formula; space group; theory; electric field gradient Vzz at Ag [×10²¹ V/m²]; asymmetry parameter of the electric field gradient at Ag; electric field gradient Vzz at Ca [×10²¹ V/m²]; asymmetry parameter of the electric field gradient at Ca; absolute value of the nuclear quadrupole coupling constant of calcium [MHz]; highest nuclear quadrupole resonance frequency of calcium [MHz]
Ca2AgGaF8; Cmmm, orthorhombic; DFT (r2SCAN); 12.3; 0.97; 2.42; 0.68; 2.39; 0.486